We ran r²SCAN on an In atom (bonded to 5 O; 3.19 Å from the defect) at interstitial H (charge -1; as H on metal; nearest metals Zn at 1.6 Å, In at 1.8 Å, Ga at 2.5 Å, Zn at 3.0 Å and In at 3.2 Å) in a-InGaZnO4 obtained at a quenching rate of 270 K ps⁻¹ (remark: such values missed their lab check, which had only other elements; a learned potential made the glass; usually not the lowest form at this charge) and found that its C_Q (e²qQ/h) of ¹¹⁵In is 270 MHz and its EFG tensor asymmetry is 0.71.